Simulation summary

Formula, Case, Theory, Remark, Fermi contact hyperfine constant for ¹⁹F [MHz], ¹⁹F axial hyperfine parameter (A∥ − a_iso)/2 [MHz]
cubic indium oxide, "(H_i + F_i) complex, charge +1, spin 1/2, about C1 symmetry, nucleus: F with 3 In at 2.14 to 2.40 Å and 1 O at 2.43 Å, part of the defect, 4.72 Å from the atom with the most spin", PBEsol on HSE06 geometries, the defect's images may have set the spin's place; in a test radical the isotropic part was over 25% off the all-electron value, -1.43, 48.3